Q: What does r²SCAN with half a core hole give for an O atom (neighbours In at 2.05 Å (which has 5 O), In at 2.06 Å (4 O), In at 2.17 Å (5 O); 3.0 Å from the defect) at an O vacancy (charge +2; the missing O was bonded to 2 In, 1 Ga and 1 Zn; nearest metals In at 2.4 Å, In at 2.5 Å, Zn at 2.5 Å, Ga at 2.9 Å and Ga at 3.4 Å) in amorphous InGaZnO4 (cooled at 3 K/ps) (remark: such values missed their lab check; a learned potential made the glass)?
A: The shift of the onset of the O K-edge absorption (relative to the same atom without the defect) is -0.63 eV and the shift of the centroid of the O K-edge absorption (relative to the same atom without the defect) is -0.06 eV.